Calculated properties

At the rev-vdW-DF2//r2SCAN+rVV10 level, the reaction O-GeCl3* + H2O → O-GeCl2(OH)* + HCl (co-reactant's ligand exchange; following O-H* + GeCl4 → O-GeCl3* + HCl; the grafted Ge is bonded to one O of the surface) on α-cristobalite SiO2(101) with a single-silanol density of 4.9 nm⁻² (1.63 nm² cell) (remark: r2SCAN+rVV10 missed its lab check on barriers) shows an activation barrier (from the adsorbed state) of 0.80 eV, a transition-state energy (relative to the separated reactants) of 0.12 eV and a reverse barrier (from the adsorbed products) of 0.49 eV.
According to HSE06-D3(BJ)//r2SCAN+rVV10 with a ωB97M-V cluster correction, the reaction SiH3CH3(g) → SiH3* + CH3* (dissociative adsorption) at the two atoms of one dimer (bare Ge and bare Ge) on Cl/Ge(001)-(2×1), Cl-covered everywhere but the reaction site (2.56 nm² cell) (remark: r2SCAN+rVV10 missed its lab check on barriers; a higher saddle may lie on the way) has an activation barrier (from the adsorbed state) of 1.78 eV, a transition-state energy (relative to the separated reactants) of 0.78 eV and a reverse barrier of 2.65 eV.